First-principles data

crystal, symmetry, case, functional, remark, result
InGaZnO4 (indium gallium zinc oxide), P2/m, "Hg_Ga center, Ga and Zn ordered in rows, charge 0, spin 1/2, about Cs symmetry, nucleus: O with 2 Zn at 1.94 Å, 1 Ga at 2.02 Å and 1 Hg at 2.20 Å, 2.72 Å from the atom with the most spin", PBEsol on HSE06 geometries, -, Fermi contact hyperfine coupling a_iso of ¹⁷O -12.3 MHz; ¹⁷O dipolar hyperfine coupling T (A∥ = a_iso + 2T) -18.7 MHz; ¹⁷O C_Q -2.31 MHz; site spin magnetisation (Voronoi-cell integration) 0.115 electrons
amorphous In-Ga-Zn oxide (In:Ga:Zn = 2:1:1), -, "O atom (bonded to 2 In and 1 Ga at 1.84 to 2.17 Å), defect-free, quenched sample 1", HSE06 on r2SCAN geometries, such values missed their lab check; a learned potential made the glass, ¹⁷O QCC (C_Q) 6.23 MHz
regular Si-O bond near the interface of SiO2 on the polar faces of 4H-SiC, -, "1.7 Å into the amorphous SiO2 from interface 1, the Si face, (0001), of 4H-SiC against SiO2, total charge 0, reaction: Si-O + H2 → Si-H + H-O", r2SCAN meta-GGA, one path at one site in one model; only H's modes are counted; not checked against measurements, "ΔZPE of the forward barrier for H 0.017 eV; forward-barrier shift from zero-point motion with deuterium 0.012 eV; ΔE_ZPE,rev (H) -0.122 eV; ΔZPE‡_rev (D) -0.086 eV; ZPE(final state) − ZPE(initial state), H isotope 0.139 eV; reaction ZPE change, products minus reactants, with D 0.098 eV"
Σ5 (310)[001] symmetric tilt coincidence-site-lattice boundary in CsCl-type RhAl with Cu occupying the Rh site, -, "most open Rh substitutional site, solute coverage 1/0.84 nm⁻²", r2SCAN meta-GGA, not checked against measurements, ΔE_seg from a substitutional site in bulk RhAl (negative = attractive) -0.31 eV
gaseous SiCl4(NHMe2)⁻, -, "doublet, anion of: tetrachloro(dimethylamine)silicon", ωB97X-D3(BJ), -, shortest center-to-ligand Si-Cl distance 2.132 Å; longest Si(center)–Cl(ligand) distance 2.353 Å; d(Si–N) 2.296 Å; smallest angle between two Si–Cl bonds at the same Si atom 94 degrees; maximum Cl–Si–Cl valence angle 163 degrees; smallest angle subtended at silicon by its chlorine and nitrogen neighbours 80 degrees
wurtzite Al0.75Sc0.25N co-doped with Zn (2.08% of cation sites) and Hf (2.08% of cation sites), -, "σ = 0, single SQS configuration, Al34Sc12HfZnN48", r2SCAN meta-GGA, the same calculation in HSE06 missed its lab check, calculated band gap (counting any defect levels) 3.7 eV
gas-phase reaction Te(OH)2 → Te(OH) + OH, -, -, ωB97M-V//PBE0-D3(BJ), not checked against measurements, "ΔH_diss(298 K) of the bond 281.6 kJ/mol; ΔG (298 K, 1 bar) 237 kJ/mol; ΔG (500 K, 1 bar) 207 kJ/mol; ΔG (700 K, 1 bar) 177 kJ/mol"
SrPtSb, P-6m2, r2SCAN structure, LAK + Boltzmann transport with a constant mean free path, "the same calculation in r2SCAN missed its lab check; without dispersion, so weakly bound layers or chains may lie too far apart; so anisotropic that a polycrystal's value can lie far from the mean", Hall carrier concentration n_H at 295 K (from the magnitude of the mean R_H) 1.66 ×10²² cm⁻³; Hall mobility per nanometre of carrier mean free path (T = 295 K) 2.29 cm²/Vs
F occupying the oxygen site in a-In2O3, -, "on a fourfold-coordinated O site with In neighbors at 2.06, 2.13, 2.21 and 2.44 Å in the defect-free host", HSE06 hybrid DFT, "a learned potential made the glass; not checked against measurements; one site in one model; the ion has left its site, so it's more like an interstitial near a neutral vacancy; includes a lasting rearrangement of the glass", (-1/+1) charge transition level below the CBM -1.35 eV
CH2CH2I* dissociation to CH2CHI* + H* at the (110) surface of molybdenum, -, -, harmonic transition-state theory on optB88-vdW//rev-vdW-DF2, "the same calculation in rev-vdW-DF2 missed its lab check on barriers; the path may rise further; only an estimate, as no saddle converged; a reactant or product has no intact minimum", lg(k_fwd/s⁻¹) at 200 °C 11.1; lg(k_fwd/s⁻¹) at 300 °C 11.3; lg(k_fwd/s⁻¹) at 400 °C 11.4
OH-terminated amorphous Al2O3 (7.2 OH nm⁻²), -, "Si atom (in C2H6ClSi; bonded to 2 C and Cl, and to O of the surface) of reacted SiMe2Cl2 (split into C2H6ClSi (on O) and Cl (with no bond to the surface)), adsorbate coverage of 0.90 per nm²", HSE06 ΔSCF on r2SCAN+rVV10 geometries, "its lab check passed, but had no case like this; one small patch, and a learned potential made the glass; the surface is metastable, as it has a lower form; other products may be lower", silicon 2p3/2 ionisation energy referred to the adsorbate-free surface's vacuum level after calibration against a single measured line 107.26 eV
amorphous SiO2 with 4.1 OH per nm², -, "reaction O-H* + MoO2Cl2 → O-MoO2Cl* + HCl at a full inhibitor layer of butyl(dimethylamino)dimethylsilane (bound by SiMe2(nBu)(NMe2) + H* → SiC6H15* + C2H7N; 2.1 per nm²), less one molecule per cell,, 1.45 nm² cell, gas at 10 Pa", transition-state theory on optB88-vdW//r2SCAN+rVV10, not checked against measurements; one patch of a glass that a learned potential made; the slab has a lower form; with estimated vibrations, "log10 of the site-normalized net reaction rate in s⁻¹ at 250 °C, with competing channels neglected -0.5; log10 of the site-normalized net reaction rate in s⁻¹ at 400 °C, with competing channels neglected -0.6; log10 of the site-normalized net reaction rate in s⁻¹ at 550 °C, with competing channels neglected -0.6"
pristine β-Si3N4(10-10), -, "etch step CH3Cl(g) → CH3 (on 1 N) + Cl (on 1 Si), with the surface's N-Si parted (CH3Cl breaking its C-Cl bond), cell area 1.32 nm²", r2SCAN+rVV10, charges from the smooth valence density, total Bader charge of the gas-derived atoms at the transition state -0.10 e; net charge of the gas-derived atoms from Bader analysis of the adsorbed product state -0.32 e
bare amorphous HfO2, -, "HfCl4 adsorbed on a full inhibitor layer of (dimethylamino)trimethylsilane (bound by SiMe3(NMe2) → SiC3H9* + C2H6N*; 0.8 per nm²), 1.19 nm² cell", optB88-vdW//r2SCAN+rVV10, not checked against measurements; one patch of a glass that a learned potential made, non-dissociative adsorption energy (negative if bound) -2.90 eV
centrosymmetric orthorhombic (Pbcn) HfO2 with Al dopants on 6.25% of the metal sites and dopant-compensating vacancies on 1.56% of the O sites, -, "coherent with the (001) plane of the polar phase at -1% biaxial strain, in its own most stable orientation, one SQS supercell (Hf30Al2O63)", r2SCAN meta-GGA, not checked against measurements, shortest pseudocubic lattice parameter 4.960 Å; intermediate-length cell edge in the pseudocubic setting 5.191 Å; pseudocubic long-axis length 5.639 Å
amorphous In-Ga-Zn oxide (In:Ga:Zn = 2:1:2), -, "In atom (neighbours O at 2.08, 2.09, 2.10, 2.11 and 2.15 Å; nearest metal Ga at 2.95 Å), defect-free, quenched sample 1", LAK ΔSCF on r2SCAN geometries, not checked against measurements; a learned potential made the glass, In 3d XPS binding energy shift vs. the mean over In atoms in the defect-free film -0.42 eV
IrCl3* + AlH2* → AlH2Cl* + IrCl2* on Ir(111), -, -, harmonic transition-state theory on r2SCAN+rVV10//rev-vdW-DF2, "the same calculation in rev-vdW-DF2 missed its lab check on barriers; a bond is so stretched that an adsorbate may be little more than its pieces; no saddle, as the path falls straight to the products", "log10 of the site-normalized forward rate constant in s⁻¹ at unit coverages, 200 °C 9.6; log10 of the site-normalized forward rate constant in s⁻¹ at unit coverages, 300 °C 10.2; log10 of the site-normalized forward rate constant in s⁻¹ at unit coverages, 400 °C 10.6; lg(k_rev/s⁻¹) at 300 °C, site-normalised, unit coverages -3.8"
the aqueous equilibrium [In(H2O)6]³⁺ + C2H2O2S²⁻ ⇌ [In(C2H2O2S)(H2O)4]⁺ + 2 H2O, -, "ligand, in any protonation state: thioglycolate", ωB97M-V/C-PCM//B3LYP-D4 with no outer waters, the same calculation in ωB97M-V/SMD missed its lab check, log K for binding at 25 °C 46.4
amorphous phase of In-Ga-Zn-O with 3:2:1 cation stoichiometry, -, "O atom (bonded to 2 In and 2 Ga; 2.66 Å from the defect) at interstitial H (charge -1; as H on metal; nearest metals Ga at 1.8 Å, In at 2.0 Å, Zn at 2.4 Å, In at 2.5 Å and Ga at 2.8 Å)", r2SCAN meta-GGA, "not checked against measurements; a learned potential made the glass; usually not the lowest form at this charge; includes a lasting rearrangement of the glass; without the cell's charged background, about 0.2 eV higher per unit of positive charge; with the core hole its sign may differ", "O 1s XPS binding energy shift (initial-state approximation) referenced to the mean of all O sites in the defect-free film -0.15 eV; O 1s binding energy shift without final-state effects, relative to the same atom in the absence of the defect -0.07 eV"
amorphous TiO2 surface with an OH density of 4.1 nm⁻², -, "reaction O-H* + Ru(EtCp)2 → O-Ru(EtCp)* + EtCpH (Ru(EtCp)2 = bis(ethylcyclopentadienyl)ruthenium) at a full inhibitor layer of aniline (bound by aniline + OH* → C6H6N* + H2O; 2.7 per nm²), cell footprint 1.46 nm², gas pressure set to 10 Pa", transition-state theory on optB88-vdW//r2SCAN+rVV10, not checked against measurements; one patch of a glass that a learned potential made; with estimated vibrations, decadic logarithm of the rate coefficient in s⁻¹ for reaction out of the adsorbed state at 250 °C -10.8
one hydrogen atom introduced into the amorphous Cu50Zr50 structure, -, "averaged over cells, 50% occupancy of the most stable site in equilibrium with ideal H2 gas", RPBE on rescaled r2SCAN geometries, the same calculation in r2SCAN missed its lab check on diffusion barriers; a learned potential made the glass, log₁₀(p/bar) of the gas at 25 °C -15.7; log₁₀(p/bar) of the gas at 100 °C -11.2; log₁₀(p/bar) of the gas at 400 °C -3.0
gaseous GeFBr, -, name: bromofluorogermylene, ωB97M-V//ωB97X-D3(BJ), -, IE_v 10.52 eV
amorphous phase of In-Ga-Zn-O with 4:1:1 cation stoichiometry, -, "In atom (neighbours O at 2.11, 2.15, 2.17, 2.21 and 2.27 Å; nearest metal Ga at 3.29 Å; 2.17 Å from the defect) at an O vacancy (charge +2; the missing O was bonded to 3 In and 1 Ga; nearest metals In at 2.2 Å, Ga at 2.2 Å, In at 2.4 Å, In at 2.7 Å and Zn at 3.0 Å)", LAK on r2SCAN geometries, "such values missed their lab check, which had only other elements; a learned potential made the glass; includes a lasting rearrangement of the glass", C_Q (e²qQ/h) of ¹¹⁵In -127 MHz; quadrupolar asymmetry parameter η_Q 0.33
wurtzite InN, P63mc, "As on In's site, with chemical potentials relative to the elements of -0.78 eV for As and 0 eV for In", r2SCAN with HSE06 band edges, an unsure finite-size correction; not checked against measurements, ΔE_f(q = +2) with the Fermi energy at the VBM -0.83 eV; formation energy for E_F in the middle of the band gap -0.15 eV
amorphous In-Ga-Zn oxide (In:Ga:Zn = 2:3:1), -, "In atom (with a share of the trapped electrons; neighbours O at 2.16, 2.17, 2.23 and 2.27 Å; nearest metal Ga at 2.75 Å; 1.75 Å from the defect) at an O vacancy (charge 0; the missing O was bonded to 2 In, 1 Ga and 1 Zn; nearest metals Ga at 1.6 Å, In at 1.7 Å, Zn at 2.1 Å, In at 2.5 Å and In at 3.5 Å)", r2SCAN ΔSCF, not checked against measurements; a learned potential made the glass, In 3d XPS binding energy shift vs. the mean over In atoms in the defect-free film -0.14 eV
gas-phase reaction BH2(vinyl) → BH + C2H4, -, -, PBE0-D3(BJ), not checked against measurements; the saddle lies below the separated products, single-step enthalpy barrier at 298 K 219.1 kJ/mol; one-step entropy change on activation at 298 K and 1 bar -6 J/(mol K)
zinc-blende gallium(III) phosphide, -, "Ru_Ga center, spin magnetic moments of 0 and 1 μB in charge states +1 and 0, respectively", r2SCAN meta-GGA, -, ΔQ in the one-dimensional configuration coordinate diagram (+1/0) 1.94 amu^½ Å; peak atomic displacement for the +1/0 charge-state pair 0.13 Å
interstitial hydrogen near the 4H-SiC(0001)/Al2O3 interface, -, "4.8 Å into the 4H-SiC from interface 2, the C face, (000-1), of 4H-SiC against Al2O3, bonded to 1 C + 1 Si at charge +1, bonded to 3 Si at charge -1", HSE06 hybrid DFT, one site in one model; a metastable level; this method missed its lab check, "vertical (0 → -1) level relative to the valence band maximum of 4H-SiC 1.94 eV; E_rel (q: 0 → -1, after the vertical transition) 0.75 eV; vertical (-1 → 0) level relative to the valence band maximum of 4H-SiC 0.55 eV; E_rel (q: -1 → 0, after the vertical transition) 0.64 eV; ΔQ = (Σ m_i ΔR_i²)^½ between charge states 0 and -1 1.2 amu^½ Å"
O vacancy near the interface of HfO2 on SiO2 on Si(001), -, "2.7 Å into the amorphous SiO2 from interface 2, the first interface of SiO2 with HfO2, at a site bonded to 2 Si, Fermi level at the VBM of Si, against O2 molecules", HSE06 hybrid DFT, one site in one model; not checked against measurements, ΔH_f (q = 0) 5.29 eV
gas-phase ion-pair formation e⁻ + AlH(NHMe) → AlH⁻ + NHMe⁺ (rearranged) + e⁻, -, -, PBE0-D3(BJ)//ωB97X-D3(BJ), not checked against measurements, thermochemical threshold E_th(0 K) 8.56 eV
elementary step *Al(Me-amd)(C2H5) → *Al(Me-amd) + *C2H5 over Al/Ir-terminated IrAl(110), -, "Me-amd: N,N'-dimethylacetamidinate", rev-vdW-DF2, an earlier saddle may be higher, Al-C separation at the saddle point for the dissociating bond 2.92 Å; magnitude of the TS imaginary frequency with the slab atoms held fixed 41 cm-1; net adsorbate charge at the transition state from Bader analysis 0.99 e; ZPVE correction to the forward barrier height -0.04 eV
nitrogen substituting for oxygen in amorphous gallium zinc oxide with Ga:Zn = 1:5, -, "O site originally coordinated by Ga (1.82 Å) and three Zn (1.94, 2.07, 2.11 Å), E_F at the CBM, referenced to ½N2 and ½O2", DD-PBE0, "a learned potential made the glass; not checked against measurements, and a related check on crystals missed; a single hole may be bound too weakly; one site in one model", charged-state formation energy (q = 0) 4.87 eV